First-principles data

Within hybrid DFT (HSE06), Be on B's site next to a vacancy of N in BN (F-43m) (charge +1, spin 1/2, about C3v symmetry, nucleus: B with 4 N at 1.55 to 1.60 Å, 2.4 Å from the atom with the most spin, mean of 6 alike) (remark: in a test radical the isotropic part was over 25% off the all-electron value) is found to have an isotropic ¹¹B hyperfine coupling constant of 4.98 MHz and an A_dip(¹¹B) (A∥ = A_iso + 2A_dip) of 0.87 MHz.